[transition-state theory on optB88-vdW//r²SCAN+rVV10] clean ruthenium (0001) surface, reaction Hf(MeCp)2Me(OMe) → Hf(MeCp)2(OMe)* + Me* (Hf(MeCp)2Me(OMe) = methoxo(methyl)bis(methylcyclopentadienyl)hafnium) at a full inhibitor layer of butylphosphonic acid (bound by BuPO3H2 → PC4H10O3* + ½ H2; 5.7 per nm²), supercell area 1.57 nm², p_gas = 10 Pa (remark: not checked against measurements; a surface atom is drawn up, over an unknown barrier; from a constrained structure, not a true saddle; the final products' energy is unknown; the reference layer relaxed to a lower form; the top may be a constrained point on the way into the layer; with estimated vibrations): log10 of the net rate per site in s⁻¹ at 150 °C, ignoring competing reactions = -76.5, log10 of the net rate per site in s⁻¹ at 250 °C, ignoring competing reactions = -62.8, log10 of the net rate per site in s⁻¹ at 350 °C, ignoring competing reactions = -53.4
[r²SCAN+rVV10] HCl/diamond(111) with 1 ML of H atop the surface C atoms, molecularly adsorbed at 1.14 per nm²: total Bader charge summed over the adsorbate atoms, net of nuclear charge = -0.02 e, VL shift upon adsorption = 0.45 eV
[DFT (r2SCAN)] amorphous In-Ga oxide (In:Ga = 1:2), O atom (bonded to 1 In and 2 Ga; 3.99 Å from the defect) at interstitial H (charge -1; as H on metal; nearest metals Ga at 1.5 Å, Ga at 2.1 Å, In at 2.8 Å, Ga at 2.8 Å and In at 2.9 Å) (remark: not checked against measurements; a learned potential made the glass; usually not the lowest form at this charge; without the cell's charged background, about 0.2 eV higher per unit of positive charge; with the core hole its sign may differ): initial-state O 1s binding energy relative to the average for oxygen in the defect-free film = -0.21 eV, initial-state O 1s core-level binding energy shift relative to the same atom in the defect-free structure = -0.24 eV
[LDA on r²SCAN+rVV10 geometries] a free-standing (001) film of 6 cation layers cut from polar orthorhombic (Pca21) HfO2, polar axis c, 1×2 cell, with 2 × (OH⁻ added on the positive face and H⁺ added on the negative face), doped with 1 Nb for Hf and 1 N for O per 52 Å² cell, dopants in the middle layers (remark: not checked against measurements; sensitive to the arrangement of H; its sign can depend on which middle layer the dopants took): change in vacuum-level discontinuity on dopant incorporation (surface with positive polarization charge minus surface with negative polarization charge) = 0.13 eV
[HSE06 + Boltzmann transport with a constant relaxation time] Ti8C5 [#166], r2SCAN-relaxed structure (remark: the same calculation in r2SCAN missed its lab check on Hall coefficients for a constant mean free path): ordinary low-field Hall coefficient RH for B ∥ a at 295 K (negative for electrons) = 5.61 ×10⁻¹⁰ m³/C, low-field ordinary RH (295 K, H ∥ c) = 1.80 ×10⁻¹⁰ m³/C, direction-averaged ordinary low-field Hall coefficient RH at 295 K (negative for electrons) = 4.34 ×10⁻¹⁰ m³/C
[DFT (r2SCAN)] amorphous InGaZnO_x (In/Ga/Zn molar ratio 3/2/1), O atom (bonded to 2 In and 1 Ga; 3.45 Å from the defect) at interstitial H (charge -1; as a hydroxyl; nearest metals Ga at 2.4 Å, In at 2.8 Å, In at 2.9 Å, In at 3.1 Å and Ga at 3.1 Å) (remark: not checked against measurements; a learned potential made the glass; metals trap two of the electrons, and in HSE06 such forms are almost never as stable as charge +1; includes a lasting rearrangement of the glass; without the cell's charged background, about 0.2 eV higher per unit of positive charge; with the core hole its sign may differ): initial-state O 1s binding energy relative to the average for oxygen in the defect-free film = -0.13 eV, initial-state O 1s core-level binding energy shift relative to the same atom in the defect-free structure = -0.01 eV
[r²SCAN on HSE06 geometries] β-Si3N4 [#176], N-on-Si antisite defect (NSi), q = -2, S = 1/2, approximately C1 symmetry: total net spin on nitrogen atoms = 0.92 electrons, total net spin on silicon atoms = 0.07 electrons
[rev-vdW-DF2//r²SCAN+rVV10] Si(111) with one H on each top Si atom, etch step (*Si)SiH2Cl + HF(g) → *SiH + SiH2ClF(g) (HF breaking the last Si-Si back bond), surface unit cell of 1.15 nm² (remark: r2SCAN+rVV10 missed its lab check on barriers): intrinsic activation energy (relative to the adsorbed reactant) = 1.48 eV, ΔETS (relative to the separated reactants) = 1.25 eV, reverse barrier from the adsorbed products = 2.41 eV
[DFT (r2SCAN)] a-InGaZnO4, In atom (with a share of the trapped electrons; neighbours O at 2.10, 2.12 and 2.15 Å; nearest metal Ga at 3.12 Å; 1.69 Å from the defect) at an O vacancy (charge 0; the missing O was bonded to 3 In and 1 Ga; nearest metals In at 1.7 Å, In at 2.2 Å, Ga at 2.2 Å, In at 2.3 Å and Ga at 3.5 Å) (remark: not checked against measurements; a learned potential made the glass; it may ionize in a larger cell; with the core hole its sign may differ): initial-state In 1s binding energy relative to the average for indium in the defect-free film = 0.19 eV, initial-state In 1s core-level binding energy shift relative to the same atom in the defect-free structure = 0.31 eV
[r²SCAN ΔSCF on r²SCAN+rVV10 geometries] TiN(111), with a full layer of O in the places of the next N, and H on one O in three, N atom (in F2N; bonded to 2 F, and to Ti of the surface) of reacted NF3 (split into F2N (on Ti) and F (on Ti)), coverage 1.08 per nm² (remark: not checked against measurements; an idealized termination; other products may be lower): ΔEB(N 1s) relative to N bound to 3 F in NF3(g), with the adsorbate-free work function φ added to the Fermi-referenced EB = -9.97 eV, initial-state component of the N 1s XPS chemical shift with respect to N coordinated by 3 F in gaseous NF3, after addition of the adsorbate-free substrate's work function = -5.03 eV, N 1s binding-energy shift due to final-state effects, relative to nitrogen bonded to 3 fluorine atoms in gaseous NF3, after adding the work function of the surface without adsorbates = -4.94 eV
[HSE06 on r²SCAN geometries (VASP)] SiC [P63mc], Pb on Si's site at the stacking fault (4,1) on (0001), 4H polytype, Zhdanov numbers counted towards the Si face, charge 0, relative to its hexagonal site in the bulk (remark: not checked against measurements): E_site at d = 0.3 Å from the fault center (cation-face side, cubic layer) = 0.049 eV, site energy at 2.2 Å from the fault center toward the anion face (cubic stacking) = 0.046 eV, segregation energy in a hexagonally stacked layer 2.8 Å from the fault centre towards the cation face = 0.001 eV
[optB86b-vdW] two-layer HfS2 with antiparallel alignment and atomic planes ordered AbC AcB from bottom to top, under +2% biaxial strain, stacking listed bottom to top, anions in uppercase (remark: not checked against measurements; sensitive to the choice of valence shells): interlayer distance between facing atomic planes = 3.032 Å